Simulation summary

SiGe (space group P3m1)
functional: PBE
average volume per atom: 22 Å^3/atom